Computed values

Compound; Symmetry; System; Method; Result
CdHgS2; P3m1; -; DFT-PBEsol; energy of formation -0.39 eV per atom
SnGeO4; Cmmm; +1.5% uniaxial strain along [010], other dimensions held; DFT (r2SCAN); "energy relative to the unstrained cell 3.202 meV/atom; uniaxial stress, positive in tension 6.811 GPa"
Mn5LaSr4O13; Pm; -; PBE+U; volume 13.1 Å³ per atom
V3IrO6; R3m; -3% biaxial strain in the (0001) plane; DFT-PBE; "density of states within about 0.2 eV of the Fermi level 0.572 states/eV per atom; energy relative to the unstrained cell 18.03 meV/atom; mean in-plane stress, positive in tension -4.205 GPa"
AlGaB4N6; Pm; -3% biaxial strain in the (001) plane, other dimensions held; DFT (r2SCAN); "energy relative to the unstrained cell 32.24 meV/atom; mean in-plane stress, positive in tension -23.93 GPa"
Sn4S3Se5; Cm; -; PBE+D3(BJ); energy of formation -0.42 eV per atom
YLuAl2O6; P-3m1; +1% biaxial strain in the (10-10) plane; DFT (r2SCAN); "hole mass (harmonic mean over directions) 1.284 m_e; energy relative to the unstrained cell 1.971 meV/atom; mean in-plane stress, positive in tension 2.989 GPa"
K8Te3Se; Pm-3m; -; DFT-PBE; "lowest optical phonon at the zone centre (negative if imaginary) 57.00 cm⁻¹; mean electronic relative permittivity 3.446; long-wavelength refractive index (mean over directions) 1.856; birefringence (extraordinary less ordinary index) 0.000"